Simulation summary

## CuAlO2 in P63/mmc
HSE06 results
lattice thermal conductivity along a at 300 K by the Boltzmann equation in HSE06: 49.60 W/(m K)
lattice thermal conductivity along b at 300 K by the Boltzmann equation in HSE06: 49.60 W/(m K)
lattice thermal conductivity along c at 300 K by the Boltzmann equation in HSE06: 76.56 W/(m K)
free path beyond which half of the heat is carried at 300 K by the Boltzmann equation in HSE06: 85.0 nm
mean lattice thermal conductivity with one isotope of each element at 300 K by the Boltzmann equation in HSE06: 59.80 W/(m K)
share of the heat-carrying phonons' scattering that is by four-phonon collisions at 300 K by the Boltzmann equation in HSE06: 6.3 %
experimental value: CuAlO2 (delafossite, R-3m): thermal conductivity = 3.5 W/(m K) (298 K, bulk material)